DFT results

crystal; space group; system; theory; work function [eV]
InP3; R-3m; (10-11) slab; RPBE; 4.42
α-Pt3Nb; -; (102) slab; r²SCAN; 5.03
Ga2Pt4Ca; P42/mnm; (301) slab; PBEsol; 4.33
HfNbSi; I4/mmm; (001) surface; r²SCAN; 3.20
Ti2Si; I4/mcm; (201) slab; PBEsol; 3.76
Hf2AsTe2; R-3m; (0001) slab; PBEsol; 4.80
CdSr3O; P4/mmm; (201) slab; r2SCAN+rVV10; 2.77
hexagonal Ta2N; P-31m; (20-21) slab; r2SCAN+rVV10; 3.76
Ga2PdZr; Pnma; (101) slab; r²SCAN; 4.24
Au3Pd; I4/mmm; (111) slab; r²SCAN; 5.09
SrPt2As2; P21/c; (30-2) surface; r²SCAN; 3.85
Fe2Pt3Al; Cmmm; (010) surface; r²SCAN; 4.86